Simulation summary

crystal, case, functional, remark, bond dissociation energy at 0 K [eV]
the gas-phase dissociation MgPhCl → MgCl + Ph, -, ωB97M-V//ωB97X-D3(BJ), not checked against measurements, 3.17
gas-phase dissociation Zr(NMe2)3(O2CH) → Zr(NMe2)2(O2CH) + NMe2, -, PBE0-D3(BJ)//ωB97X-D3(BJ), not checked against measurements, 3.63
the gas-phase dissociation Hf(NHtBu)(OMe)3 → Hf(OMe)3 + NHtBu, -, r2SCAN-D4//ωB97X-D3(BJ), not checked against measurements, 4.06
gas-phase dissociation Mn(OH)(Me-amd) → Mn(Me-amd) + OH, "Me-amd: N,N'-dimethylacetamidinato", PBE0-D3(BJ)//ωB97X-D3(BJ), not checked against measurements, 4.29
gas-phase dissociation MgCp(OtBu) → Mg(OtBu) + Cp, -, B2GP-PLYP-D3(BJ)//ωB97X-D3(BJ), not checked against measurements, 3.54
gas-phase dissociation FeCpEt(CO)2 → FeCp(CO)2 + C2H5, -, ωB97M-V//ωB97X-D3(BJ), not checked against measurements, 1.67
gas-phase dissociation CrO2(OH)(OiPr) → CrO(OH)(OiPr) + O, -, PBE0-D3(BJ)//ωB97X-D3(BJ), not checked against measurements; the double hybrid and the other functionals disagree, 4.10
gas-phase dissociation MnCp(CO)2(OH2) → MnCp(CO)2 + H2O, -, PBE0-D3(BJ)//ωB97X-D3(BJ), not checked against measurements; a ground state's spin is unsure, 0.41
gas-phase dissociation Mo(NtBu)Cl → MoCl + NtBu, -, CCSD(T)//ωB97X-D3(BJ), not checked against measurements; some of this molecule's thresholds have a large triples correction, 4.98
gas-phase dissociation Y(OH)(OiPr)2 → Y(OH)(OiPr) + OiPr, -, r2SCAN-D4//ωB97X-D3(BJ), not checked against measurements, 4.60
the gas-phase dissociation Mo(NtBu)(NH2) → Mo(NH2) + NtBu, -, CCSD(T)//ωB97X-D3(BJ), not checked against measurements; a large triples correction; a structure keeps a stray imaginary mode, 4.99
gas-phase dissociation BF3(PMe3) → BF3 + PMe3, -, CCSD(T)//ωB97X-D3(BJ), not checked against measurements, 0.62
gas-phase dissociation SePh2 → SePh + Ph, -, ωB97M-V//ωB97X-D3(BJ), not checked against measurements, 3.04
the gas-phase dissociation Cu(acac)(C2Me2) → Cu(acac) + MeC≡CMe, "C2Me2: 2-butyne, acac: acetylacetonato", r2SCAN-D4//ωB97X-D3(BJ), not checked against measurements, 2.03
gas-phase dissociation NbF4(NEtMe) → NbF4 + NEtMe, -, PBE0-D3(BJ)//ωB97X-D3(BJ), not checked against measurements, 2.97
gas-phase dissociation CoEt(CO)4 → Co(CO)4 + C2H5, -, B2GP-PLYP-D3(BJ)//ωB97X-D3(BJ), not checked against measurements; the double hybrid and the other functionals disagree; spin-contaminated, 2.88
vapor-phase elimination of atomic F from WF5(OH) to give WF4(OH), -, CCSD(T)//ωB97X-D3(BJ), not checked against measurements, 4.76
vapor-phase elimination of atomic Cl from MoO2Cl2(OH2) to give MoO2Cl(OH2), -, CCSD(T)//ωB97X-D3(BJ), not checked against measurements; some of this molecule's thresholds have a large triples correction, 3.61
unimolecular gas-phase decomposition of Ru(CO)3(PH3) to Ru(CO)2(PH3) + CO, -, CCSD(T)//ωB97X-D3(BJ), not checked against measurements; some of this molecule's thresholds have a large triples correction, 1.74
gas-phase dissociation Ru(CO)(tBu-dad) → Ru(CO) + tBu-dad, "tBu-dad: 1,4-di-tert-butyl-1,4-diazabutadiene", PBE0-D3(BJ)//ωB97X-D3(BJ), not checked against measurements; a ground state's spin is unsure, 2.76
gas-phase dissociation BBr3(NHMe2) → BBr2(NHMe2) + Br, -, r2SCAN-D4//ωB97X-D3(BJ), not checked against measurements, 3.96
gas-phase dissociation CrCp(CO)(NO) → CrCp(CO) + NO, -, B2GP-PLYP-D3(BJ)//ωB97X-D3(BJ), not checked against measurements, 1.43
gas-phase dissociation Co(CO)2(NO)(SMe2) → Co(CO)(NO)(SMe2) + CO, -, B2GP-PLYP-D3(BJ)//ωB97X-D3(BJ), not checked against measurements, 1.39
the gas-phase dissociation Mg(SiMe3)Cl → MgCl + SiMe3, -, r2SCAN-D4//ωB97X-D3(BJ), not checked against measurements, 2.18